Ga4Ta3Zr3 [No. 38], -0.8% equibiaxial strain in (001); DFT-PBE; density of states within about 0.2 eV of the Fermi level: 0.716 states/eV per atom; energy relative to the unstrained cell: 2.161 meV/atom; mean in-plane stress, positive in tension: -2.305 GPa
PdSi3Ti2V2 [No. 6]; TPSS; density of states within about 0.2 eV of the Fermi level: 0.724 states/eV per atom